Calculated properties

crystal, space group, case, method, remark, result
indium gallium zinc oxide, P2/m, "complex of interstitial O and a Si-on-Ga substitution, Ga and Zn ordered in rows, charge 0, spin 1/2, about C1 symmetry, nucleus: Si with 5 O at 1.70 to 1.74 Å, part of the defect, 1.7 Å from the atom with the most spin", HSE06, this charge is never the stable one; the isotropic part lacks core polarization, smallest-magnitude principal value of the ²⁹Si hyperfine tensor 31.5 MHz; ²⁹Si hyperfine parameter A2 (principal values ordered by magnitude) 32.6 MHz; ²⁹Si principal hyperfine coupling constant of largest magnitude 34.1 MHz
"dried amorphous SiO2, with strained, exposed Si and 1.4 free OH per nm²", -, "reaction O-H* + SiMe3(NMe2) → O-SiMe3* + HNMe2 (first ligand exchange), 1.45 nm² cell", ωB97M-V//r2SCAN+rVV10 with a CCSD(T) cluster correction, not checked against measurements; a more strongly bound state lies off this path; one patch of a glass that a learned potential made, precursor-state adsorption energy before reaction (negative = bound) -1.02 eV
"HfO2(-111) (monoclinic, clean surface)", -, "ordered monolayer of the thiol C12H26S (R-SH → RS* + H*, R = dodecyl, H* on a surface anion)", rev-vdW-DF2, "this kind of calculation missed its lab check; at one density or more, protons moved, so the layer isn't quite the equation's product", more stable of the coverages 2.29 and 4.58 by energy per molecule 2.29 molecules/nm²
Ru(0001) (clean surface), -, "Ti atom (in C4H12N2Ti; bonded to 2 N, and to 4 Ru of the surface) of the adsorbed product of the step Ti(NMe2)3* → Ti(NMe2)2* + NMe2* (earlier: Ti(NMe2)4 dissociates at its bond to NMe2), areal coverage of 0.99 per square nanometer", RPBE ΔSCF on r2SCAN+rVV10 geometries, not checked against measurements; the product may have lower forms; less sure for a transition metal in a compound, "core-level Ti 2p3/2 binding-energy shift (relative to Ti bonded to 4 N in gaseous Ti(NMe2)4, after adding the adsorbate-free surface's work function) -1.31 eV"